Calculated properties

DFT (PBE) run on PbAs2S4 (No. 62), at 1.5 GPa finished: electron band mass = 0.26 m0
PET-OMat-S (machine-learned potential) run on AuNiPdSn (No. 156), -2% biaxial strain in the (11-20) plane finished: total energy per atom referenced to zero strain = 4.744 meV per atom, mean in-plane stress σ∥ (positive = tensile) = -2.181 GPa
DFT-LDA run on Ti3Hf2C2N3 (No. 139), +0.8% biaxial strain in the (001) plane finished: computed band gap = 0.00 eV
DFT-LDA run on Ga4TeSeS2 (P3m1), +1% uniaxial strain along [1-100] finished: computed band gap = 0.00 eV
DFT (PBEsol) run on Gd2GeSi (No. 38) finished: unit-cell parameter a = 3.884 Å, lattice parameter b = 4.270 Å, cell parameter along the c axis = 10.64 Å, theoretical density = 7.813 g cm⁻³, mean NN distance = 2.759 Å, shortest Si–neighbor distance in the first coordination shell = 2.556 Å
DFT-LDA run on SiGe5N8 (No. 6), -0.5% uniaxial strain along [010] (remark: doubtful) finished: hole effective mass (harmonic mean over directions) = 5.834 m0
DFT (PBEsol) run on Zn2SeTe (R3m), -1.2% biaxial strain in the (0001) plane finished: computed band gap = 0.39 eV; vs experimental value: unstrained ZnSe0.5Te0.5 (alloy, F-43m): band gap = 2.12 eV
PET-OMat-S (machine-learned potential) run on Sn2NP (No. 166) finished: lowest Γ-point phonon frequency excluding acoustic modes (imaginary reported as negative) = -99.09 cm⁻¹
DFT (PBEsol) run on Si3GeSn2 (No. 44) finished: V/N = 24.8 Å3/atom
DFT (PBE) run on Cd2CuGeO4 (No. 8) finished: V/N = 14.7 Å3/atom
PET-OMat-S (machine-learned potential) run on Zn4S3Se (P3m1), -1% uniaxial strain along [11-20] finished: total energy per atom referenced to zero strain = 0.561 meV per atom, uniaxial stress σ (positive in tension) = -0.867 GPa
rev-vdW-DF2 run on GePb2C3 (No. 156) finished: V/N = 16.5 Å3/atom
DFT-LDA run on GeSi5N8 (No. 6), -1.6% biaxial strain in the (010) plane (remark: doubtful) finished: total energy per atom referenced to zero strain = 9.480 meV per atom
DFT (PBEsol) run on HfZr2TiO8 (No. 82), +2% biaxial strain in the (001) plane finished: total energy per atom referenced to zero strain = 13.27 meV per atom, mean in-plane stress σ∥ (positive = tensile) = 9.750 GPa
DFT (PBEsol) run on CoPt2Ni (No. 8), -1% uniaxial strain along [100] finished: net spin moment = 0.80 μB per atom
DFT (PBE) run on CaPt2Al9 (P6/mmm), -2% biaxial strain in the (0001) plane finished: V/N = 18.8 Å3/atom
SevenNet-0 (machine-learned potential) run on AlCu (No. 166) finished: lowest Γ-point phonon frequency excluding acoustic modes (imaginary reported as negative) = 170.1 cm⁻¹
revTPSS run on LaSi2TaO8 (No. 119) (remark: doubtful) finished: electron band mass = 2.27 m0
PBE+D3(BJ) run on CdGeI4 (No. 6), -2.25% uniaxial strain along [010], other dimensions held finished: total energy per atom referenced to zero strain = 2.509 meV per atom, uniaxial stress σ (positive in tension) = -1.010 GPa
DFT-LDA run on NiAuSn8 (C222) finished: longest center-to-vertex distance in the Ni coordination polyhedron = 2.675 Å
DFT (PBE) run on GaI3O9 (P63), +3.6% biaxial strain in the (0001) plane finished: total energy per atom referenced to zero strain = 6.764 meV per atom, mean in-plane stress σ∥ (positive = tensile) = 2.110 GPa
DFT-LDA run on CsRbFe4As4 (No. 65), -3.6% biaxial strain in the (100) plane, other dimensions held finished: total density of states (TDOS) at EF = 0.862 states/eV per atom, spin polarisation near the Fermi level = -69.55 %, largest local magnetic moment (spin contribution) = 1.026 μ_B
DFT (PBE) run on CdZnS2 (P3m1), -3.6% uniaxial strain along [0001] finished: V/N = 22.6 Å3/atom
DFT (PBE) run on CdMnTe2 (No. 160) (remark: not the ground state) finished: V/N = 34.1 Å3/atom
DFT (PBE) run on LaY (No. 187), +2.4% biaxial strain in the (0001) plane (remark: doubtful) finished: total energy per atom referenced to zero strain = 8.501 meV per atom
DFT (PBE) run on 2H delafossite silver aluminate (remark: doubtful) finished: hole effective mass (harmonic mean over directions) = 2.340 m0
DFT (r2SCAN) run on K3Sb2Cl9 (No. 150), -3% biaxial strain in the (0001) plane finished: computed band gap = 2.57 eV
mBJ run on paraelectric lithium tantalate finished: electron band mass = 0.79 m0
PET-OMat-S (machine-learned potential) run on Pb2Al (No. 139) (remark: without LO-TO splitting) finished: highest phonon wavenumber at q = 0 (without LO–TO splitting) = 167 cm⁻¹
WC run on Cs2FBr (Fm-3m) finished: hole effective mass (harmonic mean over directions) = 2.198 m0
DFT-LDA run on SiC (silicon carbide) (No. 194) finished: heat of formation = 0.47 eV per atom; vs experimental value: SiC (β, cubic, F-43m): formation enthalpy = -65.3 kJ/mol (298 K)
GLLB-SC run on Pb5HgSTe5 (No. 8) finished: hole effective mass (harmonic mean over directions) = 0.386 m0